DFT results

When a B atom (in B2H5; bonded to 4 H and B) of the adsorbed product of the step B2H6 → H* + B2H5* (B2H6 dissociates at its B-H bond) on bare TiN(100) surface (coverage 0.86 per nm²) is calculated with PBEsol ΔSCF on r²SCAN+rVV10 geometries (remark: its lab check passed, but had no case like this; the product may have lower forms), the binding energy of the B 1s photoemission line (zero at the Fermi level, calibrated using one measured line) is 189.78 eV.
We ran r²SCAN ΔSCF on r²SCAN+rVV10 geometries on a surface O atom (bonded to H and Si, and to In of the adsorbate; donating an H bond to O; 0.1 Å below the adsorbate-free surface's top heavy atom) beside the adsorbed product of the step O-InCl2* + Sb(SiMe3)3 → O-InCl(Sb(SiMe3)2)* + SiMe3Cl (earlier: InCl3 monomer binds at O-H and loses Cl as HCl) on (101) surface of α-cristobalite SiO₂ with a single-silanol density of 4.9 nm⁻² (coverage 0.61 per nm²) (remark: its lab check passed, but had no case like this; the product may have lower forms; less sure, as electrons probably drifted into a level that the hole pulls down) and found that its O 1s core ionization energy (relative to the vacuum level of the surface with no adsorbate, calibrated using one experimental peak) is 539.14 eV, its XPS chemical shift of O 1s from the substrate component is 1.17 eV and its relaxation contribution to the O 1s chemical shift with respect to the substrate peak is -0.12 eV.
We ran r²SCAN with a full core hole on an O atom (neighbours Zn at 1.92 Å (which has 4 O), Zn at 1.97 Å (4 O), Ga at 2.03 Å (5 O), In at 2.23 Å (6 O)) in amorphous InGaZnO_x (In/Ga/Zn molar ratio 1/3/6) (defect-free, quenched sample 5, 1 eV broadening, energy scale calibrated to ZnO's measured peak) (remark: not checked against measurements; a learned potential made the glass) and found that its X-ray absorption cross-section σ at O K-edge peak 1 of 2 is 1.16 Mb and its cross section at the 2nd of 2 maxima in the O K-edge NEXAFS is 0.71 Mb.
We ran HISS on near-interfacial V_O defect with one H atom added, a-HfO₂ on a-SiO₂ (2.7 Å into the amorphous HfO2 from interface 1) (remark: one site in one model; the passivant doesn't stay bonded at the defect; a nearby site is lower; a lower state of another sort isn't counted; the same calculation in HSE06 missed its lab check) and found that its Et − Ev (+3/+1), a-HfO₂ is 3.26 eV.